First-principles data

When tetrakis(dimethylamido)hafnium adsorbed on a full inhibitor layer of butanoic acid (bound by nPrCOOH + OH* → C4H7O2* + H2O; 5.0 per nm²) on amorphous HfO2 with 6.7 OH per nm² (1.19 nm² cell, gas at 10 Pa) is calculated with transition-state theory on ωB97M-V//r2SCAN+rVV10 (remark: not checked against measurements; one patch of a glass that a learned potential made; with estimated vibrations), the log10 of the equilibrium fractional coverage by the intact molecule, ignoring reactions (250 °C) is -8.3.